Calculated properties

According to r²SCAN, KRbLiVTe₄ (I-4, No. 82) has a volume of 38.0 Å³ per atom. According to r²SCAN, In6AlP7 (I-4m2) has a volume of 24.9 Å³ per atom. According to r²SCAN+rVV10, Mo₂ReSSe₅ (Cm, No. 8) (-2.4% equibiaxial strain in (001)) has a volume of 19.4 Å³ per atom. According to HSE06, Ba₂ZnAsSb (P2₁/m, No. 11) has a volume of 35.5 Å³ per atom.